According to rev-vdW-DF2, tetragonal Pd3Bi2AlI2 (I-4m2, tetragonal) has an electronic density of states near the Fermi level (within about 0.2 eV) of 0.375 states/eV per atom.
According to revTPSS, SnGeSi2O8 (Immm) (remark: doubtful: it includes the strain energy of another functional's geometry) has a formation enthalpy of -2.1 eV/atom.